Calculated properties

Crystal  Space group  lab value  Method  Remark  Magnetization M [Bohr magnetons per atom]
As1 S3 Sc4  R-3m, No. 166  -  r²SCAN  -  0.00
Bi7O6F9  Aem2  -  r²SCAN  -  0.00
ScTi2N2  C2/m  -  r²SCAN  -  0.00
Ag2 S4 W1  I-42m, No. 121  -  r²SCAN+rVV10  -  0.00
Cu5Si2  C2/m  -  r²SCAN  -  0.00
K1 Mo2 O8 Pr1  C2/c, No. 15  -  r²SCAN  4f moments left out  0.00
RuIn15Ga16Sb32  C2  -  r²SCAN+rVV10  the magnetic order is undecided  0.00
cubic Laves phase LaAl2  Fd-3m, No. 227  -  r²SCAN  -  0.00
Co1 La1 O3  C2/c, No. 15  Co1 La1 O3 (phase not stated): saturation moment per atom = 0.14 μB (film, 10 K, epitaxially strained on LSAT(111))  HSE  -  0.40
Ce2 In1 O2  I4/mmm, No. 139  -  r²SCAN+rVV10  -  0.00
Hf3 Li1 N4  I4/mmm, No. 139  -  r²SCAN  -  0.00
TmCuS2  Pnma  -  r²SCAN+rVV10  4f moments left out  0.00
CaRh2Si2  I4/mmm  -  r²SCAN  -  0.00
Cr1 Cu1 O4  Cmcm, No. 63  -  HSE  -  0.00
Co1 Ir1  P-6m2, No. 187  -  r²SCAN  -  1.30
Ni1 P6 Rh1  C2/m, No. 12  -  r²SCAN  the magnetic order is undecided  0.03